Q: What does DD-r2SCANH with spin-orbit coupling give for Bi3O3(AsO4) (space group R3m)?
A: The excess of the least direct gap over the band gap by DD-r2SCANH is 0.12 eV.

Q: What does LDA against the same mixture relaxed again give for MgZrNi3ZnSb3 (space group Cm) (compare: mixture)?
A: The energy in LDA above the mixture of its competing phases is 39 meV per atom.

Task: estimate the r2SCAN+rVV10 result for Mg7Zn8AlOF31 (space group Cm).
Answer: density 4.17 g/cm³, energy above competing phases 19 meV/atom and cohesive energy 4.47 eV/atom

Q: What does DFT-r2SCAN give for Ca2HfTiO6 (calcium hafnium titanium oxide) (space group R3)?
A: The volume is 12 Å³ per atom.

Task: estimate the r2SCAN+rVV10 result for a Zn substitutional on In in InSeCl (space group P2_1/c).
Answer: room-temperature width of the acceptor's emission band 0.47 eV

Q: What does r2SCAN+rVV10 give for Li6TlLa3Te8 (lithium thallium lanthanum telluride) (space group P-3m1)?
A: The magnetic moment is 0.0 μB per atom.

Task: estimate the DFT-HSE06 result for Zn2PCl (space group I-42d).
Answer: calculated least direct gap 3.09 eV

Task: estimate the DFT-HSE06 result for K6W2O9 (potassium tungsten oxide) (space group Fm-3m).
Answer: calculated least direct gap 1.89 eV